{"formula": "Ni segregated to the coincidence interface between Ru(0001) and Si-terminated 3C-SiC(111)", "case": "Γ = 1/0.76 atoms/nm², 4:3 interface supercell, twisted by 30°, SiC lattice strained 1.4% and 1.4%", "xc": "r2SCAN", "remark": "not checked against measurements; an idealized interface, with no sites tried inside the SiC", "free-surface segregation energy from a substitutional site in bulk Ru (negative if bound) (solute on the Ru fracture surface) [eV]": -0.44}
{"formula": "tin impurity at the (11-23)[1-100] symmetric tilt boundary in hexagonal close-packed ruthenium", "case": "Γ = 1/0.83 atoms/nm²", "xc": "r2SCAN", "remark": "not checked against measurements; the host has moments that may be an artifact", "free-surface segregation energy from a substitutional site in bulk Ru (negative if bound) (solute at its most stable site on either fracture surface) [eV]": -3.12}